Simulation summary

[r2SCAN+rVV10] pre-perovskite PbTiO3 (I4/m): reciprocal of the direction-averaged inverse hole effective mass = 1.088 m₀
[mBJ] Ag₂ZnO₂ (P2₁/c): reciprocal of the direction-averaged inverse hole effective mass = 0.880 m₀
[LDA] B₄N₃P (P6̄m2): reciprocal of the direction-averaged inverse hole effective mass = 0.071 m₀
[GGA-PBE] ordered In₀.₅Ga₀.₅S₀.₇₅Se₀.₂₅ (Pm) (remark: doubtful): reciprocal of the direction-averaged inverse hole effective mass = 0.544 m₀
[GGA-PBE] chalcopyrite MgSiN2 (I-42d), +1% uniaxial strain along [001], other dimensions held: reciprocal of the direction-averaged inverse hole effective mass = 1.489 m₀
[GLLB-SC] CuGaPCl (I2₁2₁2₁), -1.5% (001) biaxial strain: reciprocal of the direction-averaged inverse hole effective mass = 0.612 m₀
[GLLB-SC] ordered Ga₀.₅Al₀.₅P₀.₈₇₅As₀.₁₂₅ (P3m1), uniaxial strain ε = -1% along [0001]: reciprocal of the direction-averaged inverse hole effective mass = 0.320 m₀
[LDA] In4Te2SeS (Cm): reciprocal of the direction-averaged inverse hole effective mass = 0.306 m₀
[LDA] YGaN₂ (P4̄m2): reciprocal of the direction-averaged inverse hole effective mass = 1.366 m₀
[GGA-PBEsol] KSrCO₃F (P6̄m2), uniaxial strain ε = +1.5% along [0001] (remark: doubtful): reciprocal of the direction-averaged inverse hole effective mass = 1.781 m₀
[GGA-PBE] ordered AgTa₀.₅Nb₀.₅O₃ (R3), +1.2% (0001) biaxial strain: reciprocal of the direction-averaged inverse hole effective mass = 2.225 m₀
[GGA-PBE] beta-Ge3N4 (P63/m), -1% biaxial strain in the (0001) plane (remark: doubtful): reciprocal of the direction-averaged inverse hole effective mass = 1.687 m₀
[PBEsol+U] KCrO2 (C2/m): reciprocal of the direction-averaged inverse hole effective mass = 2.689 m₀, largest atomic spin magnetic moment = 2.945 μB
[GGA-PBEsol] Ta₃SbN₄O₄ (Cm): reciprocal of the direction-averaged inverse hole effective mass = 1.241 m₀
[WC] Zn₂InAlO₅ (P6₃/mmc) (remark: doubtful): reciprocal of the direction-averaged inverse hole effective mass = 1.380 m₀
[PBE+D3(BJ)] ordered W₀.₅Mo₀.₅S₂ (Cm), -3.6% (100) biaxial strain: reciprocal of the direction-averaged inverse hole effective mass = 0.889 m₀, strain energy per atom = 44.61 meV/atom, mean in-plane stress σ_∥ (positive = tensile) = -11.97 GPa